Calculations on Rh(CH₃C(CH₂)CH₃)(PF₃)₂ adsorbed on RhAl(110) terminated by both Al and Rh atoms with rev-vdW-DF2 (remark: a bond is so stretched that an adsorbate may be little more than its pieces; some starts fell apart, so it may be short-lived) yield a nearest surface Al distance from adsorbate Rh of 2.44 Å, a shortest Rh(adsorbate)–Rh(surface) bond length of 2.97 Å, a length of the longest C-C bond within the adsorbed species of 1.50 Å, a Rh–P bond distance in the adsorbate of 2.19 Å and a longest fluorine-phosphorus bond length in the adsorbate of 1.60 Å.